formula; symmetry; theory; ωp [eV]; Fermi velocity vF (rms) [×10⁵ m/s]; figure of merit ρ0λ [×10⁻¹⁶ Ω m²]; lowest plasma frequency ωp [eV]; largest intraband plasma frequency [eV]; ρλ product along the best axis [×10⁻¹⁶ Ω m²]
LaB2C2; I4/mcm; r2SCAN meta-GGA; 4.56; 7.42; 18.5; 3.86; 4.87; 16.7